Calculated properties

formula & space group & system & theory & remark & substitution energy [eV] \\
\hline
MgCd5S4Te2 & P3m1 & Se substituting for Te (next to 4 Cd), 1 in 8 & DFT-HSE06 & - & -0.54 \\
Y6CoSn2 & P31m, trigonal & substitutional Cd impurity at the Sn site, 1 in 6 & DFT-r2SCAN & - & 1.29 \\
Ba2MgSbO6 & Fm-3m, cubic & substitutional Mn impurity at the Sb site, 1 in 4 & DFT-r2SCAN & doubtful: the cells may be in different spin or electronic states, so their differences needn't come from the stated change & 0.60 \\
Hf3Ta4C7 & Cm, monoclinic & substitutional B impurity at the C site (site 6 of 7), 1 in 21 & DFT-r2SCAN & - & 0.62 \\
VPt9Pd2 & P4/mmm & Fe substituting for V, 1 in 4 & OFR2 & doubtful: it includes the strain energy of another functional's geometry & 1.12 \\
RbInAs & C2/m, monoclinic & substitutional Ge impurity at the In site, 1 in 12 & SCAN+rVV10 & doubtful: it includes the strain energy of another functional's geometry & 1.14 \\
In5AlSb6 & P-4m2, tetragonal & substitutional As impurity at the Sb site (site 2 of 3), 1 in 24 & PET-OMat-S (machine-learned potential) & - & -0.25 \\
WAl12 & Im-3, cubic & substitutional vanadium impurity at the W site, 1 in 4 & MACE-MPA-0 (machine-learned potential) & - & -0.25 \\
trigonal GST147 & - & substitutional Al impurity at the Sb site (site 2 of 2), 1 in 16 & DFT (LDA) & doubtful: it includes the strain energy of another functional's geometry & -0.51 \\
BaPtP2 & P2/m & Pd substituting for Pt, 1 in 8 & OFR2 & doubtful: it includes the strain energy of another functional's geometry & 0.45 \\
ordered GaTe0.375Se0.5S0.125 & P1, triclinic & substitutional P impurity at the Se site (site 3 of 4), 1 in 8 & r2SCAN+D3(BJ) & doubtful & 1.44 \\
Ti2ZnN MAX phase & - & substitutional Ni impurity at the Zn site, 1 in 8 & DFT-HSE06 & - & 0.73 \\